First-principles data

[r²SCAN-D4/SMD//B3LYP-D4 with no outer waters and a literature proton hydration energy] [In(C6H6O7)(H2O)4]⁺ = [In(C6H5O7)(H2O)3] + H2O + H⁺ (aqueous), ligand, in any protonation state: citrate (remark: the same calculation in ωB97M-V/SMD missed its lab check; the method's mean absolute error on like measurements is 4.0 log units): pKa at 25 °C = -2.8
[r²SCAN-D4/SMD//B3LYP-D4 with no outer waters and a literature proton hydration energy] reaction [Zn(C3H2O4)(H2O)4](aq) ⇌ [Zn(C3H2O4)(OH)(H2O)3]⁻(aq) + H⁺(aq), ligand, in any protonation state: malonate (remark: the same calculation in ωB97M-V/SMD missed its lab check; the method's mean absolute error on like measurements is 4.0 log units): pKa at 25 °C = 12.7
[ωB97M-V/SMD//B3LYP-D4 with 12 explicit outer waters] the aqueous equilibrium [Ru(C6H5N3)(H2O)5]³⁺ ⇌ [Ru(C6H5N3)(OH)(H2O)4]²⁺ + H⁺, ligand, in any protonation state: benzotriazole (remark: this method missed its lab check; the method's mean absolute error on like measurements is 1.6 log units; a structure keeps a stray imaginary mode): pKa at 25 °C = -0.4, standard Gibbs energy of reaction at 25 °C = -2.2 kJ/mol
[PBE0-D3(BJ)/SMD//B3LYP-D4 with no outer waters and a literature proton hydration energy] reaction [Al(C6H5O7)(H2O)3](aq) ⇌ [Al(C6H5O7)(OH)(H2O)2]⁻(aq) + H⁺(aq), ligand, in any protonation state: citrate (remark: the same calculation in ωB97M-V/SMD missed its lab check; the method's mean absolute error on like measurements is 4.1 log units): pKa at 25 °C = 5.2